Calculated properties

(101)-oriented alpha-cristobalite SiO2 with 4.9 Q3 Si-OH surface sites per nm², band of the O-H stretch of weakly hydrogen-bonded OH bonded to Si (the lower in wavenumber of 2 such; one mode per cell) at the reacting site after the step O-SiMe3* + [AlMe2(OiPr)]2 → O-Al2Me3(OiPr)2* + SiMe4 (earlier: SiMe3(NMe2) binds at O-H and loses NMe2 as HNMe2), 1.6 nm² cell | DFT-PBEsol (remark: the product may have lower forms) | mean length of the stretching bonds 0.981 Å